r2SCAN on HSE06 geometries predicts that a vacancy–S defect pair (VAl–SN) in 2H-AlN (charge +1, spin 3/2, about Cs symmetry, nucleus: N with 4 Al at 1.89 Å, 2.87 Å from the atom with the most spin, mean of 2 alike) (remark: the ground state is unsure) has a ¹⁴N nuclear quadrupole coupling constant of 0.15 MHz and a site spin magnetisation (Voronoi-cell integration) of 0.044 electrons.